formula	space group	system	theory	remark	result
hexagonal WSi2	P6222	Be substituting for Si, 1 in 18	r2SCAN+D3(BJ)-ATM	-	energy of substitution -0.45 eV
CsCl-type RuSi	Pm-3m	Zn substituting for Ru, 1 in 16	BEEF-vdW	doubtful: it includes the strain energy of another functional's geometry	energy of substitution 3.28 eV
VZrO<sub>4</sub>F	C2/m, no. 12	-	MS2	doubtful: it includes the strain energy of another functional's geometry	formation energy per atom -2.95 eV/atom
ordered ScTe<sub>0.5</sub>Se<sub>0.5</sub>	P6<sub>3</sub>/mmc, no. 194	(11-20) facet, t<sub>film</sub> = 9.7 Å	DFT-PBEsol	-	calculated E<sub>gap</sub> 0.00 eV
zirconium titanium molybdenum nitride Zr<sub>2</sub>Ti<sub>4</sub>MoN<sub>7</sub>	C2/m, no. 12	(100) facet, t<sub>film</sub> = 9.6 Å	DFT-HSE06	-	work function 2.85 eV
Cd8S5SeTe2	Pmm2	Mn substituting for Cd (site 1 of 6), 1 in 16	r2SCAN+rVV10	doubtful: it includes the strain energy of another functional's geometry	energy of substitution -0.38 eV
barium nickel oxide Ba<sub>2</sub>NiO<sub>4</sub>	I4/mmm, no. 139	-	DFT-r2SCAN	-	V/N 14.5 Å³/atom
ZrPdAl<sub>5</sub> intermetallic	P4/mmm, no. 123	-	optB88-vdW	-	mean density of states in a window of roughly ±0.4 eV centred on E<sub>F</sub> 0.390 states/eV per atom